Calculated properties

crystal & space group & system & observed & theory & remark & result \\
\hline
LiGaH4 & Cmcm & - & - & the Bethe-Salpeter equation (on r2SCAN's bands) & - & lowest singlet exciton binding energy from the Bethe–Salpeter equation 0.988 eV; E(first bright exciton) − E(S1) 0.000 meV; first bright exciton's total oscillator strength 5.28 per nm³; oscillator strength f of the lowest-energy bright exciton, maximized over light polarization 15.8 per nm³; exciton singlet–triplet splitting 597.4 meV \\
orthorhombic CoThB4 & Cmmm & - & - & r2SCAN & - & calculated density 8.73 g/cm³; ΔE vs. competing phases 121 meV per atom; energy of cohesion 6.41 eV per atom; electronic density of states at the Fermi level N(EF) 0.16 per eV per atom \\
monoclinic Al2ZnGeN4 & Pc & - & - & r2SCAN+rVV10 & - & magnetic moment 0.00 Bohr magnetons per atom \\
orthorhombic BeHg2I2Br4 & C222 & - & - & rev-vdW-DF2 & - & atomic volume 34.1 Å^3/atom \\
orthorhombic Bi2TlK2 & Pnma & temperature: 300 & - & r2SCAN+rVV10 & - & r2SCAN Boltzmann-transport lattice thermal conductivity κl along the best-conducting direction at 300 K 0.28 W m-1 K-1; isotopically pure average lattice thermal conductivity at 300 K (r2SCAN, BTE) 0.24 W m-1 K-1; r2SCAN BTE 4ph share of heat-carrying phonon scattering at T = 300 K 12 %; Λ50 at 300 K (phonon BTE, r2SCAN) 11.6 nm; r2SCAN phonon thermal conductivity in the a direction at 300 K from Boltzmann transport theory 0.23 W m-1 K-1; phonon thermal conductivity along b at 300 K from r²SCAN Boltzmann transport calculations 0.28 W m-1 K-1 \\
Ag2ZrBr6 & R-3 & - & - & r2SCAN+rVV10 & - & atomic volume 28.3 Å^3/atom \\
orthorhombic Bi5Ba6Sb4 & Immm & - & - & r2SCAN+rVV10 & - & calculated density 7.00 g/cm³; ΔE vs. competing phases 2 meV per atom; energy of cohesion 3.48 eV per atom; electronic density of states at the Fermi level N(EF) 0.42 per eV per atom \\
monoclinic CaS2C2N2 & P2_1/c & - & - & r2SCAN & without LO-TO splitting & maximum zone-center phonon frequency (no LO-TO splitting) 2123 cm-1 \\
orthorhombic Ge2SeBr2 & Pmn2_1 & - & - & r2SCAN+rVV10 & - & magnetic moment 0.00 Bohr magnetons per atom \\
cubic ThTe & Pm-3m & - & - & r2SCAN+rVV10 & - & solar absorptance αs (flat surface) 50 %; LSPR quality factor −ε′/ε″ (λ = 555 nm) 0.00; reflectance R at λ = 555 nm 42 %; visible light transmission (VLT) at 10 nm film thickness 45 %; reflectivity difference ΔR between polarisations at λ = 555 nm 0 points \\
rhombohedral In6Sr & R-3m & - & - & r2SCAN & - & atomic volume 28.6 Å^3/atom \\
CdZnO2 & I-42d & - & - & r2SCAN & - & electronic dielectric permittivity εel (r2SCAN meta-GGA) 6.36 \\
trigonal AlLiCs2F6 & P-3m1 & - & - & r2SCAN & - & enthalpy of formation -3.46 eV per atom \\
orthorhombic WNbCsO6 & P2_12_12_1 & - & - & r2SCAN & - & enthalpy of formation -2.65 eV per atom \\
hexagonal AlSc3O & P6_3/mmc & - & - & r2SCAN+rVV10 & - & enthalpy of formation -1.59 eV per atom \\
monoclinic YOBr3 & P2_1 & - & - & r2SCAN+rVV10 with independent particles and HSE06's gap, at 589 nm & - & birefringence at 589 nm (if below the direct band gap) 0.889; sub-direct-gap refractive index n(589 nm) 2.31 \\
LiClO4 & Pna21 & - & - & r2SCAN & - & magnetic moment 0.00 Bohr magnetons per atom \\
rhombohedral TaAgF6 & R-3 & - & - & r2SCAN & - & calculated density 5.17 g/cm³; energy of cohesion 4.97 eV per atom \\
tetragonal CdLiKS2 & I-4m2 & - & - & r2SCAN & - & enthalpy of formation -1.22 eV per atom \\
monoclinic ZnBaRaN2 & C2/m & - & - & r2SCAN+rVV10 & - & atomic volume 19.6 Å^3/atom \\
orthorhombic TaRb3O4 & Pnma & gap: HSE06, wavelength: 420, thickness: 500 & - & r2SCAN+rVV10 with independent particles and HSE06's gap, where absorption reaches 1 per μm & 0.70 eV above the gap & threshold energy hν for an absorption coefficient of 1 per micron 5.94 eV \\
rhombohedral SbI3 & - & - & density 4.85 g/cm³ (299 K) & r2SCAN+D4 & - & calculated density 4.94 g/cm³; ΔE vs. competing phases -119 meV per atom \\
tetragonal La4H9 & I4/mmm & - & - & r2SCAN+rVV10 & - & current spin polarization (I_maj − I_min)/(I_maj + I_min) 0.0 %; root mean square Fermi velocity 4.21 10⁵ m/s; min. plasma freq. over all directions 1.78 eV; ρλ figure of merit 28.6 10⁻¹⁶ Ω m²; product of bulk resistivity and mean free path along the most favourable axis 22.2 10⁻¹⁶ Ω m²; ρ0λ along the worst transport axis 67.5 10⁻¹⁶ Ω m² \\
cubic Pb2K2O3 & I2_13 & - & - & DD-r2SCANH with spin-orbit coupling & - & calculated energy gap 2.31 eV \\